Computed values

## 3C-SiC (F-43m), interstitial B, charge +1, no free-carrier scattering, 1e20 defects/cm³
PBEsol (partly with r2SCAN force constants) + T-matrix and Boltzmann transport results
remark: the same calculation in r2SCAN missed its lab check on dopants that give free carriers; the defect's scattering is probably a little low; may not be converged in the phonon mesh; from a small supercell, whose images affect the defect strongly
relative reduction in κ<sub>ph</sub> (300 K): 40 %
thermal resistivity increment ΔW (300 K): 1.4 m K/kW

## alpha-aluminum oxide, Ir-for-Al substitution, isotropic average, with 1e20 neutral defects per cm³
HSE06 (partly with r2SCAN force constants) + T-matrix and Boltzmann transport results
remark: the same calculation in r2SCAN missed its lab check
relative reduction in κ<sub>ph</sub> (300 K): 34 %
thermal resistivity increment ΔW (300 K): 14 m K/kW

## ZnInGaO4 (R3m), vacancy on Zn's site, ordered model, charge -2, no free-carrier scattering, 1e20 defects/cm³, averaged over directions
HSE06 (partly with r2SCAN force constants) + T-matrix and Boltzmann transport results
remark: the same calculation in r2SCAN missed its lab check on dopants that give free carriers; the defect's scattering is probably a little low; the real, disordered material conducts heat much less well; probably a little high, from the phonon mesh; a lower structure may have been missed; this charge state may not be the stable one
relative reduction in κ<sub>ph</sub> (300 K): 25 %
thermal resistivity increment ΔW (300 K): 13 m K/kW

## zinc-blende GaAs (F-43m), interstitial Ni, neutral, 1e20 defects/cm³
PBEsol (partly with r2SCAN force constants) + T-matrix and Boltzmann transport results
remark: the same calculation in r2SCAN missed its lab check; rough, as an atom is too loosely held to be harmonic
relative reduction in κ<sub>ph</sub> (300 K): 38 %
thermal resistivity increment ΔW (300 K): 17 m K/kW